Calculated properties

compound  space group  case  theory  result
Ca4La  No. 166  (11-20) surface plane, 7.6 Å film  DFT-r2SCAN  work function 2.8 eV
NaPrO2  No. 141  (001) surface plane, 5.4 Å film  DFT-HSE06  net spin moment 0.5 μ_B/atom